DFT results

reaction Ni(Me-amd)2(g) + 5 AlH3(N(CH3)3)(g) → NiAl3(s) + 2 AlH2(Me-amd)(g) + 5 N(CH3)3(g) + 11/2 H2(g), Me-amd: N,N'-dimethylacetamidinate by RPBE//rev-vdW-DF2 (remark: this method missed its lab check, putting depositions too far uphill) → reaction free energy with each gas at 1 bar (200 °C) -8.90 eV, reaction free energy with each gas at 1 bar (300 °C) -9.70 eV, reaction free energy with each gas at 1 bar (400 °C) -10.51 eV
overall reaction Mo(PF3)6 (g) + Si2H6 (g) → MoSi2 (s) + 6PF3 (g) + 3H2 (g) by rev-vdW-DF2 (remark: this method missed its lab check, putting depositions too far uphill) → reaction free energy with each gas at 1 bar (200 °C) -4.27 eV, reaction free energy with each gas at 1 bar (300 °C) -5.28 eV, reaction free energy with each gas at 1 bar (400 °C) -6.28 eV
gas-to-solid reaction forming one NiSi(s) from Ni(PF3)4(g) and 1/2 Si2H6(g), with 4 PF3(g) and 3/2 H2(g) as by-products by r2SCAN+rVV10//rev-vdW-DF2 (remark: this method missed its lab check, putting depositions too far uphill) → reaction free energy with each gas at 1 bar (200 °C) -1.62 eV, reaction free energy with each gas at 1 bar (300 °C) -2.19 eV, reaction free energy with each gas at 1 bar (400 °C) -2.75 eV